## an O vacancy in amorphous InGaZnO4 of low density (5.53 g/cm³), 168-atom sample no. 8
HSE06 + transition-state theory with r2SCAN prefactors results
remark: a learned potential made the glass; not checked against measurements
activation energy of the defect's diffusivity (charge +2, 100 to 400 °C): 1.20 eV
log10 of the diffusivity's Arrhenius prefactor in cm²/s (charge +2, 100 to 400 °C): -2.6